When a (001) film of Mo (thickness of about 8 Å, with substitution of the outermost Mo by Ag) is calculated with GGA-PBEsol, the DOS within ~0.2 eV of E_F is 0.955 states/eV per atom. When Ta2CN (Imm2) is calculated with r2SCAN+SOC, the DOS within ~0.2 eV of E_F is 0.501 states/eV per atom. We ran WC on the (0001) surface of Re (P63/mmc) (6.7 Å film) and found that its DOS within ~0.2 eV of E_F is 1.113 states/eV per atom. We ran GGA-PBE on the (100) surface of ordered Hf0.5Ti0.5Si (Pmn2_1) (film thickness 7.4 Å) and found that its DOS within ~0.2 eV of E_F is 0.588 states/eV per atom. We ran PBE+D2 on a sheet of 2H-NbS2 (P63/mmc) (1 layer) and found that its DOS within ~0.2 eV of E_F is 0.859 states/eV per atom. When the (10-10) surface of TiTaC2 (R-3m) (film thickness 5.4 Å) is calculated with GGA-PBE, the DOS within ~0.2 eV of E_F is 0.630 states/eV per atom. We ran r2SCAN+rVV10 on bcc Fe (Im-3m) and found that its DOS within ~0.2 eV of E_F is 0.724 states/eV per atom, its mean magnitude of the group velocity on the Fermi surface is 4.434 10⁵ m/s, its spin polarization ratio near the Fermi energy is -66.37 % and its maximum spin magnetic moment on a single atom is 2.646 μ_B. In experiments on it, the ordered moment is 2.18 μB (for Fe, net of 3d and 4s parts, neutron diffraction). We ran PBE+D3(BJ) on SnNbVS6 (Cm) and found that its DOS within ~0.2 eV of E_F is 0.423 states/eV per atom, its spin polarization ratio near the Fermi energy is 16.71 % and its maximum spin magnetic moment on a single atom is 0.732 μ_B. When the (100) surface of monoclinic CoGe (C2/m) (5.7 Å film) is calculated with LDA, the DOS within ~0.2 eV of E_F is 0.779 states/eV per atom. When the (101) surface of Ir2Cu (I4/mcm) (film thickness 3.5 Å) is calculated with RPBE, the DOS within ~0.2 eV of E_F is 1.028 states/eV per atom. We ran r²SCAN on the (110) surface of MnFe2Co (P4mm) (4.0 Å film) and found that its DOS within ~0.2 eV of E_F is 0.668 states/eV per atom, its spin polarization ratio near the Fermi energy is -56.70 % and its maximum spin magnetic moment on a single atom is 3.950 μ_B. When ordered Ba0.5Ca0.5 (Pm-3m) is calculated with PBEsol+D3(BJ), the DOS within ~0.2 eV of E_F is 1.663 states/eV per atom and the mean magnitude of the group velocity on the Fermi surface is 2.527 10⁵ m/s.